DFT results

Q: What does OFR2 give for trigonal ZrHfN (space group P3m1)?
A: The density of states within about 0.2 eV of the Fermi level is 0.873 states/eV per atom and the mean Fermi velocity is 2.779 10⁵ m/s.

Task: estimate the PET-MAD-S 1.6 (machine-learned potential) result for neutral V_Y in trigonal Al3AgY3Ge2 (space group P31m) (relative to the pure elements, supercell of 27 atoms).
Answer: formation energy 2.52 eV

Task: estimate the PBEsol result for trigonal TaWVC3 (space group P3m1).
Answer: density of states within about 0.4 eV of the Fermi level 0.478 states/eV per atom

Task: estimate the TM result for a (110) slab of cubic Cu2ScMg (space group Fm-3m) (8.9 Å thin film).
Answer: work function 3.69 eV